| Compound | System | Theory | Remark | Result |
|---|---|---|---|---|
| α-quartz SiO2(0001) with 9.7 geminal silanols per nm², after 9.7 exchanges per nm² of OH for Cl | one impact of a neutral 50 eV Ar atom, incident along the normal, on a line that passes 1.93 Å from Cl 0.7 Å above the top and 0.54 Å from O 1.4 Å below the top, slab at 0 K, depths below the host's highest atom, negative above it | r2SCAN molecular dynamics | one trajectory, not a mean | increase in potential energy at t = 0.8 fs -0.02 eV; increase in potential energy at t = 5 fs 0.03 eV; increase in potential energy at t = 9.2 fs 0.43 eV; increase in potential energy at t = 13.4 fs 1.83 eV; increase in potential energy at t = 17.6 fs 4.08 eV; increase in potential energy at t = 22 fs 6.15 eV |
| fluorinated monoclinic HfO2(-111), with 18.3 F per nm² | one impact of a neutral 25 eV Ar atom, incident at 30° from the normal, on a line that passes 1.02 Å from F 1.2 Å above the top and 1.97 Å from F 1.0 Å above the top, slab at 0 K, depths below the host's highest atom, negative above it | r2SCAN molecular dynamics | the total energy wasn't well conserved; one trajectory, not a mean | increase in potential energy at t = 1.2 fs -0.01 eV; increase in potential energy at t = 7.1 fs 0.01 eV; increase in potential energy at t = 13 fs 0.16 eV; increase in potential energy at t = 18.9 fs 1.24 eV; increase in potential energy at t = 25 fs 5.44 eV; increase in potential energy at t = 27.5 fs 6.81 eV |